First-principles data

- Te-doped anatase TiO₂ (1 Te replacing Ti per 16 f.u.), stress-free, space group P-4m2, the ideal anatase cell's axes a ≤ b, single domain at 0 K and fixed strain: DFT-LDA (remark: the same calculation in r2SCAN+rVV10 missed its lab check; functionals give different space groups; the gap is narrow, which makes responses unsure) permittivity between fields of ±1 MV/cm (along b) 64.2, polarization induced by 1 MV/cm (along b) 5.60 μC/cm², energy density stored at 1 MV/cm (along b) 2.78 J/cm³